Simulation summary

compound, theory, Cu-Cl distance (new bond in the first product) [Å], Cu-Cl Mayer bond order (new bond in the first product), Hirshfeld charge on the Cu in the first product [e], Ti-I distance (new bond in the second product) [Å], Ti-I Mayer bond order (new bond in the second product), Hirshfeld charge on the Ti in the second product [e]
ligand redistribution CuI(g) + TiCl4(g) → CuCl(g) + TiCl3I(g), ωB97X-D3(BJ), 2.08, 0.94, 0.42, 2.50, 1.30, 0.36